Formula	Space group	Theory	Mean distance from Li to its 12 nearest neighbours [Å]
Au₄Cu₂Li₃	C2/m	DFT-r2SCAN	2.757